Computed values

Within r²SCAN, Hf on In's site in InAl7N8 (Cm) (an ordered alloy) (remark: this charge state isn't settled) is found to have a r_min(Hf–N), charge state q = 0 of 2.02 Å and an off-center distance of the Hf dopant, charge state 0 of 0.10 Å.